DFT results

crystal & space group & system & method & remark & result & lab value \\
\hline
MoVS4 & P-6m2 & - & PBE+D3(BJ) & - & V/N 17 Å^3/atom & - \\
SnGeSi2O8 & C2 & biaxially strained by +2.4% in the (100) plane & DFT (PBE) & - & a-axis lattice constant 7.215 Å; unit cell dimension b 7.441 Å; unit cell dimension c 7.534 Å; theoretical density 3.083 g/cc; average nearest-neighbor distance 1.675 Å; shortest Si–neighbor distance in the first coordination shell 1.636 Å & - \\
Mg2HgSeTe2 & P3m1 & - & DFT (PBEsol) & - & formation energy from the elements -0.7 eV per atom & - \\
BaSrHfSnO6 & P4_2/m & - & DFT (PBEsol) & doubtful: it includes the strain energy of another functional's geometry & relative energy E_rel (reference: I-4 ordering) 1.522 meV per atom & - \\
MgF2 & P6_222 & - & DFT (PBEsol) & doubtful & harmonic mean of the directional hole effective masses 8.175 mₑ & - \\
Li9Si4 & P63/mmc & - & MACE-MPA-0 (machine-learned potential) & - & V/N 15 Å^3/atom & - \\
calcite-type MgCO3 & - & - & DFT (PBEsol) & - & harmonic mean of the directional hole effective masses 3.214 mₑ & - \\
low cristobalite (SiO2) & - & - & DFT (PBEsol) & - & a-axis lattice constant 5.046 Å; theoretical density 2.227 g/cc; average nearest-neighbor distance 1.620 Å; shortest O–neighbor distance in the first coordination shell 1.620 Å; longest center-to-vertex distance in the O coordination polyhedron 1.620 Å & a = 4.97, c = 6.94 Å (low-cristobalite), density = 2.26 g/cm³ (cristobalite, X-ray density, phase in fly ash sintered at 1200 C, X-ray diffraction) \\